## Ag2AlGaSe6Zn2 (No. 1), -3% uniaxial strain along [010]
r2SCAN meta-GGA results
electron band mass: 0.13 m_0

## ferroelectric orthorhombic hafnia, -2.25% uniaxial strain along [001]
r2SCAN meta-GGA results
harmonic average of the effective mass of holes over crystal directions: 1.973 m_0
strain energy per atom: 6.220 meV per atom
axial stress under uniaxial loading (tensile positive): -7.843 GPa

## Au2CuPd5 (No. 139), +2.25% uniaxial strain along [100]
SevenNet-0 (machine-learned potential) results
atomic volume: 15.7 A^3/atom

## C6H11NO2 (No. 33), at 2 GPa
HSE06+D3 results
calculated band gap Eg: 6.54 eV